First-principles data

We ran r2SCAN+rVV10 and r2SCAN on Sr₂MgBiP (Cmc2₁) and found that its Raman shift of the strongest line is 68 cm⁻¹, its area percentage of the strongest Raman peak is 30, its scattering efficiency per unit path length and solid angle of the strongest Raman peak is 1100 ×10⁻⁹ per cm per sr, its total Raman scattering efficiency is 3700 ×10⁻⁹ per cm per sr and its average electronic dielectric constant is 8.52.